We ran r2SCAN meta-GGA on TiNi (P31m) and found that its magnetisation is 0.17 T and its spin polarisation at Fermi level is 28 %.

When Ba7ZnBi2O2 (I4/mmm) is calculated with r²SCAN+rVV10, the magnetisation is 0.056 T and the spin polarisation at Fermi level is -74 %.

We ran r2SCAN meta-GGA on CoPd3 (P4/mmm) and found that its magnetisation is 0.62 T and its spin polarisation at Fermi level is -66 %. As measured, CoPd3 (phase not stated) has a saturation moment per atom of 0.84 μB.

We ran r2SCAN meta-GGA on AuTc(PO4)2 (P-1) and found that its magnetisation is 0.15 T.

We ran r2SCAN meta-GGA on tetragonal Sr3HfRuO7 (I4mm) and found that its magnetisation is 0.15 T and its spin polarisation at Fermi level is -92 %.

When monoclinic BaCoNpO5 (C2/c) is calculated with r²SCAN+U, the magnetisation is 0.36 T.

When hexagonal MgMn3Fe3P4 (P-6m2) is calculated with r2SCAN meta-GGA, the magnetisation is 0.95 T and the spin polarisation at Fermi level is 90 %.

We ran r2SCAN meta-GGA on tetragonal BaMgCoGa2 (P4/mmm) and found that its magnetisation is 0.098 T and its spin polarisation at Fermi level is 18 %.

We ran r2SCAN meta-GGA on tetragonal TaMnNi2 (P4/mmm) and found that its magnetisation is 0.44 T and its spin polarisation at Fermi level is -91 %.

We ran r2SCAN meta-GGA on MnRhSi (Ima2) and found that its magnetisation is 1.11 T and its spin polarisation at Fermi level is -33 %.

We ran r2SCAN meta-GGA on tetragonal MoFePt2 (I4/mmm) and found that its magnetisation is 0.40 T and its spin polarisation at Fermi level is -30 %.

We ran r2SCAN meta-GGA on tetragonal ScCoBN (P4/nmm) and found that its magnetisation is 0.026 T and its spin polarisation at Fermi level is -18 %.

We ran r2SCAN meta-GGA on tetragonal CrMnPd4Ga2 (P4/mmm) and found that its magnetisation is 0.039 T and its spin polarisation at Fermi level is 6 %.

When hexagonal Ca6PtAs2 (P-62m) is calculated with r²SCAN+rVV10, the magnetisation is 0.034 T and the spin polarisation at Fermi level is -62 %.

We ran r²SCAN+rVV10 on triclinic C16H20CuN14 (P-1) and found that its magnetisation is 0.026 T.

When Sc3Hf3MnSb2 (P-62m) is calculated with r2SCAN meta-GGA, the magnetisation is 0.14 T and the spin polarisation at Fermi level is 65 %.

When cubic Y12Co6Pb (Im-3) is calculated with r2SCAN meta-GGA, the magnetisation is 0.013 T and the spin polarisation at Fermi level is 3 %.

We ran r2SCAN meta-GGA on tetragonal Ti2MnFePt2Ga2 (P-4m2) and found that its magnetisation is 0.19 T and its spin polarisation at Fermi level is -23 %.

When cubic Ba2CaAuO6 (Fm-3m) is calculated with r2SCAN meta-GGA, the magnetisation is 0.078 T and the spin polarisation at Fermi level is -100 %.

We ran r2SCAN meta-GGA on orthorhombic V12MnAl3 (Pmmm) and found that its magnetisation is 0.20 T and its spin polarisation at Fermi level is -34 %.

We ran r²SCAN+rVV10 on trigonal TlNpSnBr6 (P-31c) and found that its magnetisation is 0.14 T.

We ran r2SCAN meta-GGA on orthorhombic V3CrMn (Cmcm) and found that its magnetisation is 0.037 T and its spin polarisation at Fermi level is -33 %.

When Fr3PuF7 (Cm) is calculated with r2SCAN meta-GGA, the magnetisation is 0.17 T.

We ran r2SCAN meta-GGA on cubic Zr6IrSn (Pm-3) and found that its magnetisation is 0.032 T and its spin polarisation at Fermi level is -5 %.